Computed values

Nb₃RuCN₃ [Pm] (lattice parameters set to Mo₃RuCN₃ values) was studied in DFT (r2SCAN), where its average distance from each atom to its closest neighbor equals 2.108 Å and its average Nb-site bond length (6 nearest neighbors) equals 2.188 Å.
Within DFT-PBEsol, YTeF [Pnma] (lattice parameters set to YSeF values) is found to have an average distance from each atom to its closest neighbor of 2.418 Å and an average Te-site bond length (5 nearest neighbors) of 3.018 Å.